Calculations on an In atom (bonded to 5 O; 3.16 Å from the defect) at an O vacancy holding one H (charge +1; as H on metal; the missing O was bonded to 1 In and 2 Ga; nearest metals Ga at 1.5 Å, Ga at 2.0 Å, In at 2.5 Å, In at 3.2 Å and Ga at 3.6 Å) in melt-quenched amorphous InGaZnO4 (quench rate 3 K/ps) with LAK on r2SCAN geometries (remark: such values missed their lab check, which had only other elements; a learned potential made the glass; includes a lasting rearrangement of the glass) yield a ¹¹⁵In quadrupole coupling C_Q (eQV_zz/h) of -147 MHz.